formula  symmetry  case  functional  remark  result
Ge  Fd-3m  in compression along [111], other stresses relaxed  DFT (r2SCAN)  not checked against measurements  ideal strength in compression (first peak of true stress vs. strain) 22.3 GPa; nominal compressive strain at the stress maximum 17.4 %; ratio of theoretical strength to Young's modulus (σth/E) 0.146
gas-phase DEA reaction RuH2(CO)3 + e⁻ → RuH(CO)3⁻ + H  -  -  CCSD(T)//ωB97X-D3(BJ)  not checked against measurements  minimum energy thermochemically required for the reaction at 0 K 0.65 eV
HF/GaP(110), clean surface  -  molecular adsorption, coverage 0.80 nm⁻²  rev-vdW-DF2//r²SCAN+rVV10  the same calculation in r2SCAN+rVV10 missed its lab check  adsorption energy (negative if bound) -0.56 eV
β-Ga2O3  C2/m  Cu on Ga's site, in its lowest form at each charge  hybrid DFT (HSE06)  the supercell may bias an open shell's anisotropy; not checked against measurements  ε(+1/0) − E_VBM at ΔV/V = -1.5% (hydrostatic) 0.300 eV; ε(+1/0) − E_VBM at ΔV/V = +1.5% (hydrostatic) 0.366 eV; Fermi level above EV at which the stable charge state changes between +1 and 0, with -2% biaxial strain in the (001) plane 0.186 eV; Fermi level above EV at which the stable charge state changes between +1 and 0, with +2% biaxial strain in the (001) plane 0.413 eV; ε(+1/0) − E_VBM under [100] uniaxial stress at -1% strain 0.293 eV; ε(+1/0) − E_VBM under [100] uniaxial stress at +1% strain 0.374 eV
reaction Rh(SiH3)(CO)3(g) → Rh(CO)3(g) + SiH3(g)  -  -  B2GP-PLYP-D3(BJ)//ωB97X-D3(BJ)  not checked against measurements  bond dissociation energy D_0 2.96 eV
RP-phase Ba3Ti2O7  -  (001) film at 0% biaxial strain, space group Fmm2, the ideal Ruddlesden-Popper cell's axes a ≤ b  DFT (LDA)  not checked against measurements  a-axis lattice constant 3.947 Å; unit-cell edge length b 3.947 Å; lattice parameter c 20.956 Å; volume per f.u. 163.25 Å3; mean angle subtended at a shared anion by adjacent octahedral cations 177.6 °
substrate-free film of 3 cation layers cut parallel to (10-10) from a wurtzite-type AlN crystal (P63mc)  -  no adsorbates  one-shot HSE06 on r²SCAN+rVV10 orbitals and geometries  not checked against measurements; it may have no barrier to the lower form; only metastable  surface formation energy (mean of both faces) 2.34 J m⁻²; formation energy E_f with respect to bulk wurtzite (P63mc) 750.1 meV per cation
CuCl(110) surface  -  reaction Cu(CNCH3)2* + Cl* → Cu vacancy + CuCl(CNCH3)2(g) at a top Cu atom (originally bonded to 3 Cl), 1.60 nm² supercell  rev-vdW-DF2//r²SCAN+rVV10  not checked against measurements; the whole slab distorted, so it may not be the real surface  desorption energy of the etching product 2.12 eV
gaseous LaBr2(NH2)  -  name: amidodibromolanthanum  binary-encounter-Bethe (BEB) theory on Hartree-Fock orbitals with an ωB97M-V threshold  not checked against measurements; Hartree-Fock's electronic state may differ from DFT's  σ_ion (total, electron impact, 10 eV) 0.0496 Å²; σ_ion (total, electron impact, 12 eV) 1.09 Å²; σ_ion (total, electron impact, 15 eV) 3.98 Å²; σ_ion (total, electron impact, 20 eV) 7.89 Å²; σ_ion (total, electron impact, 30 eV) 12.3 Å²; σ_ion (total, electron impact, 50 eV) 15.5 Å²
gaseous MoCl4(NMe2)⁻  -  triplet, anion of: tetrachloro(dimethylamido)molybdenum  B2GP-PLYP-D3(BJ)//ωB97X-D3(BJ)  the singlet is spin-contaminated, so the true gap is probably about twice this  ΔE(triplet → singlet) excluding zero-point energy 0.37 eV
amorphous SiOCN with 11% H (modelled as Si40O40N18C10H14)  -  one N2 molecule, at one cell's bottleneck, in a ring of 7 Si, 2 N and 5 O atoms, centred 1.76 Å from the nearest atom of the undisturbed glass, closest contact N to O 2.38 Å  rev-vdW-DF2 on r²SCAN+rVV10 geometries  not checked against measurements; the glass is a bond-switching model; for the intact gas, which may also react with the glass  activation energy for permeation, from the gas phase to the top of the easiest path through the glass 2.22 eV; activation energy for diffusion, from the most stable site to the top of the easiest path through the glass 2.54 eV
gaseous carbonyl fluoride (COF2)  -  F atom (bonded to C; one of 2 alike), isolated molecular species  r²SCAN+rVV10  -  bond length d(F-C) 1.32 Å
Cu lattice-matched in-plane to an Pd(100) substrate  -  -  rev-vdW-DF2  the same calculation in r2SCAN+rVV10 missed its lab check on wetting; the program warned about an electronic state  film growth energy per atom for monolayer 3, referenced to the relaxed bulk metal 0.02 eV
Cu2O  No. 224  substitutional Cr on the Cu site (CrCu), chemical potentials referenced to the elemental phases  rev-vdW-DF2 with HSE06 band edges  not checked against measurements  E_form (EF at midgap) 0.19 eV; lowest-formation-energy charge state at midgap 0.00 e
NH2* on Co/Si-terminated CoSi(100)  -  supercell area of 1.17 nm²  rev-vdW-DF2  not checked against measurements; the surface itself rearranges  average formation energy per adsorbate at a coverage of 8.5 nm⁻², relative to gas-phase NH3 and H2 -0.43 eV; average formation energy per adsorbate at a coverage of 10.2 nm⁻², relative to gas-phase NH3 and H2 -0.35 eV; average formation energy per adsorbate at a coverage of 11.1 nm⁻², relative to gas-phase NH3 and H2 -0.26 eV; average formation energy per adsorbate at a coverage of 11.9 nm⁻², relative to gas-phase NH3 and H2 -0.16 eV; average formation energy per adsorbate at a coverage of 15.4 nm⁻², relative to gas-phase NH3 and H2 0.26 eV
amorphous In-Ga-Zn-O (In:Ga:Zn = 5:1:6)  -  90 O atoms, pristine structure from quench run 3  DFT (r2SCAN)  not checked against measurements; a learned potential made the glass  initial-state ΔBE(O 1s), avg. of the 3 atoms bonded to 4 Zn vs. avg. of all O 0.04 eV